Calculated properties

Crystal & Space group & System & Theory & Remark & Result & measured \\
\hline
(221) PtZn$_3$ surface & Pm-3m & - & r2SCAN meta-GGA & - & vacuum work function 4.49 eV & - \\
InGeSe3 & P-31m & - & r²SCAN+rVV10 & - & elastic shear modulus 18 GPa; Young modulus 45 GPa & - \\
Lu2Y2C3 & I213 & - & r2SCAN meta-GGA & - & D$_{calc}$ 8.02 g/cm^3; energy above the convex hull of competing phases 37 meV per atom; crystal binding energy relative to isolated atoms 6.11 eV atom⁻¹ & - \\
ZrO(SeO$_3$) & Pnma & - & r2SCAN meta-GGA & - & D$_{calc}$ 4.30 g/cm^3; energy above the convex hull of competing phases 14 meV per atom; crystal binding energy relative to isolated atoms 5.52 eV atom⁻¹ & - \\
MoB$_2$Te$_4$ & P-6m2 & - & r²SCAN+rVV10 & - & formation enthalpy -0.04 eV atom⁻¹ & - \\
AgCu$_2$TaS$_4$ & P-42m & - & r²SCAN+rVV10 with the gap of HSE06, with independent particles & - & optical constant k of the film at 193 nm 0.84; n (film, λ = 193 nm) 1.98 & - \\
B$_2$O$_3$ & Aea2 & temperature: 300 & Boltzmann equation in r²SCAN & - & r2SCAN direction-averaged lattice thermal conductivity κ$_L$ at 300 K 60.5 W m⁻¹ K⁻¹; lattice thermal conductivity along the least conductive direction at 300 K (BTE, r2SCAN) 55.00 W m⁻¹ K⁻¹; ratio of maximum to minimum directional lattice thermal conductivity at 300 K from the Boltzmann transport equation with the r2SCAN functional 1.16; mean phonon Γ/ω at 300 K (r2SCAN BTE) 0.57 %; off-diagonal share of the lattice thermal conductivity at 300 K from r2SCAN Boltzmann transport 0.66 % & B2O3 (amorphous): thermal conductivity = 0.58 W/(m K) (300 K) \\
AcAuO2 & R-3m & - & r²SCANh & - & static relative permittivity 11.1 & - \\
ordered Cd$_{0.25}$Zn$_{0.75}$Sb$_2$O$_4$ & P1 & - & r²SCAN+rVV10 & - & theoretical band gap E$_g$ 2.84 eV & - \\
WOs$_2$Ir & Cmcm & - & r2SCAN meta-GGA & - & magnetic moment per atom 0.00 μB per atom & - \\
Y2Zn16In & R3m & - & phonons alone in r²SCAN, at 300 K & - & r2SCAN electron mean free path at 300 K, including any spin-orbit correction 14.0 nm; intrinsic (phonon-limited) resistivity ρ$_e$-ph at T = 300 K (r²SCAN plus SOC correction, if any) 15.83 micro-ohm cm & - \\
δ-NiIn & Pm-3m & - & r2SCAN meta-GGA & - & intermediate principal plasma energy normalized to the largest 1; solar absorptance of a flat surface 42 %; daylight transmittance at a film thickness of 10 nm 33 %; −ε′/ε″ (633 nm) 0.00; R(633 nm) 44 %; reflectance contrast between polarisations at 633 nm 0 points & - \\
LiCu$_2$VSe$_4$ & P-42m & - & r2SCAN meta-GGA & - & incompressibility 30 GPa & - \\
Ti$_6$W$_3$Hg & R3m & - & r²SCAN+rVV10 & the magnetic order is undecided & magnetic moment per atom 0.00 μB per atom & - \\
ZnGe2Se & Pmn21 & - & HSE06 hybrid DFT & - & theoretical minimum direct band gap 1.19 eV; D$_{calc}$ 5.15 g/cm^3; energy above the convex hull of competing phases 127 meV per atom & - \\
Al2SnSe & I-42d & - & r2SCAN meta-GGA & - & magnetic moment per atom 0.00 μB per atom & - \\
Mg$_4$GaB$_4$N & P-3m1 & spin-orbit: if heavy & r2SCAN meta-GGA & - & r2SCAN electron-phonon resistivity at 300 K in the lowest-resistivity direction, including any SOC correction 28.71 micro-ohm cm; resistivity anisotropy ρ$_{max}$/ρ$_{min}$ (r2SCAN, with any spin-orbit correction) 5.44; Ziman resistivity ρ$_e$-ph at T = 77 K (r²SCAN plus SOC correction, if any) 7.25 micro-ohm cm; temperature coefficient of resistivity (TCR) due to electron-phonon scattering at 300 K 0.388 % per K; electron Drude lifetime τ$_D$ at T = 300 K from r2SCAN, with spin–orbit correction if any 5.2 fs; plasma energy ħω_p calculated with r2SCAN, including any SOC shift 4.86 eV & - \\
(110) CuNOF$_4$ surface & I4cm & - & r²SCAN+U+rVV10 & - & surface energy 0.31 J m⁻² & - \\
TiSn$_5$O$_3$ & P2$_1$ & - & r²SCAN, with independent particles & - & optical constant k of the film at 365 nm 2.49; n (film, λ = 365 nm) 3.10 & - \\
LuNbO$_4$ & I4$_1$/amd & - & HSE06 hybrid DFT & - & static relative permittivity 15.6 & LuNbO4 (C2/c): static permittivity = 17.4 (ceramic, microwave frequency (GHz)) \\
Sm$_4$Al$_2$O$_9$ & P2$_1$/c & - & r2SCAN meta-GGA & - & elastic shear modulus 65 GPa; Young modulus 167 GPa & - \\
(11-1) baddeleyite-type NbON surface & P2$_1$/c & - & r2SCAN meta-GGA & - & ionization energy 6.53 eV & - \\
WB3 & P-3m1 & - & r2SCAN meta-GGA & - & formation enthalpy -0.30 eV atom⁻¹ & - \\
Li4ZnGa2 & R-3m & - & r2SCAN meta-GGA & - & cell volume per atom 14.7 A^3/atom & - \\